1. InAs(111)B-2×2 free of foreign adsorbates, reaction GaCH3(g) → GaCH3* (adsorption of a growth species), periodic surface cell, 1.92 nm²: ωB97M-V//r²SCAN+rVV10 (remark: not checked against measurements; includes a rearrangement of the surface) Ead (< 0 for a bound adsorbate) -1.76 eV
2. N adsorbed on Al-terminated NiAl(100), N at its most stable site, 1.5 atoms/nm²: BEEF-vdW on rescaled rev-vdW-DF2 geometries (remark: the same calculation in rev-vdW-DF2 missed its lab check on pure metals; the clean slab may be magnetic) energy of adsorption per nitrogen atom from NH3 gas with 3/2 H2 gas given off (negative for an exothermic process) -0.40 eV